Simulation summary

Formula	Case	Theory	Remark	Energy of mixing from MoSe2 and MoS2 as such sheets [meV/atom]
Mo3S4Se2	2D sheet	PET-OMat-S (machine-learned potential)	doubtful: the cell and its end members may not have kept one structure	-3.040
Mo3SSe5	2D sheet	DFT (PBE)	doubtful: the cell and its end members may not have kept one structure	0.068
Mo3S5Se	2D sheet	PET-MAD-S 1.6 (machine-learned potential)	doubtful: the cell and its end members may not have kept one structure	-0.340